## Ni12Nd2P7 (space group P-6, No. 174)
DFT (r2SCAN) results
mean atoms-in-molecules (AIM) basin volume for Nd: 16.7 Å³
mean atoms-in-molecules (AIM) basin volume for Ni: 10.7 Å³
mean atoms-in-molecules (AIM) basin volume for P: 14.6 Å³

## Ba2SeS (space group R-3m)
r2SCAN+rVV10 results
mean atoms-in-molecules (AIM) basin volume for Ba: 28.1 Å³
mean atoms-in-molecules (AIM) basin volume for Se: 42.7 Å³
mean atoms-in-molecules (AIM) basin volume for S: 38.3 Å³

## ZrTiSbP (space group P-3m1)
DFT (r2SCAN) results
mean atoms-in-molecules (AIM) basin volume for Zr: 14.5 Å³
mean atoms-in-molecules (AIM) basin volume for Ti: 10.7 Å³
mean atoms-in-molecules (AIM) basin volume for Sb: 30.2 Å³
mean atoms-in-molecules (AIM) basin volume for P: 23.2 Å³

## Sn3Lu5O (space group I4/mcm, No. 140)
DFT (r2SCAN) results
mean atoms-in-molecules (AIM) basin volume for Lu: 17.2 Å³
mean atoms-in-molecules (AIM) basin volume for Sn: 38.3 Å³
mean atoms-in-molecules (AIM) basin volume for O: 13.3 Å³

## CoFeHfSc (space group F-43m, No. 216)
DFT (r2SCAN) results
mean atoms-in-molecules (AIM) basin volume for Sc: 10.2 Å³
mean atoms-in-molecules (AIM) basin volume for Hf: 14.8 Å³
mean atoms-in-molecules (AIM) basin volume for Fe: 18.3 Å³
mean atoms-in-molecules (AIM) basin volume for Co: 18.3 Å³

## Pb2RbCsSb2 (space group P3m1, No. 156)
r2SCAN+rVV10 results
mean atoms-in-molecules (AIM) basin volume for Cs: 41.7 Å³
mean atoms-in-molecules (AIM) basin volume for Rb: 31.3 Å³
mean atoms-in-molecules (AIM) basin volume for Pb: 41.8 Å³
mean atoms-in-molecules (AIM) basin volume for Sb: 44.9 Å³

## AuRhLa4 (space group P4/mcc, No. 124)
DFT (r2SCAN) results
mean atoms-in-molecules (AIM) basin volume for La: 29.4 Å³
mean atoms-in-molecules (AIM) basin volume for Rh: 28.1 Å³
mean atoms-in-molecules (AIM) basin volume for Au: 32.0 Å³

## Ga2Bi2Cs2O7 (space group P-3m1, No. 164)
DFT (r2SCAN) results
mean atoms-in-molecules (AIM) basin volume for Cs: 34.2 Å³
mean atoms-in-molecules (AIM) basin volume for Bi: 29.8 Å³
mean atoms-in-molecules (AIM) basin volume for Ga: 9.3 Å³
mean atoms-in-molecules (AIM) basin volume for O: 17.6 Å³

## Fe3O2F4 (space group P1, No. 1)
r2SCAN+U results
mean atoms-in-molecules (AIM) basin volume for Fe: 8.3 Å³
mean atoms-in-molecules (AIM) basin volume for O: 13.7 Å³
mean atoms-in-molecules (AIM) basin volume for F: 12.5 Å³

## SrAuGa2Al (space group Imm2)
DFT (r2SCAN) results
mean atoms-in-molecules (AIM) basin volume for Sr: 18.7 Å³
mean atoms-in-molecules (AIM) basin volume for Au: 30.9 Å³
mean atoms-in-molecules (AIM) basin volume for Ga: 21.4 Å³
mean atoms-in-molecules (AIM) basin volume for Al: 12.3 Å³

## AlZn2Ag4Ca (space group R-3m, No. 166)
DFT (r2SCAN) results
mean atoms-in-molecules (AIM) basin volume for Ca: 14.3 Å³
mean atoms-in-molecules (AIM) basin volume for Ag: 22.7 Å³
mean atoms-in-molecules (AIM) basin volume for Zn: 16.8 Å³
mean atoms-in-molecules (AIM) basin volume for Al: 10.0 Å³

## CuPt9Ti2 (space group P4/mmm, No. 123)
DFT (r2SCAN) results
mean atoms-in-molecules (AIM) basin volume for Ti: 8.7 Å³
mean atoms-in-molecules (AIM) basin volume for Pt: 16.7 Å³
mean atoms-in-molecules (AIM) basin volume for Cu: 10.3 Å³